Benchmark for K3CrF6 (Fm-3m)

Lattice constant a. In the lab it is 8.54 Å (cubic, X-ray powder diffraction). Calculations give 8.699 Å with DFT-PBEsol and 8.906 Å with PBE+U.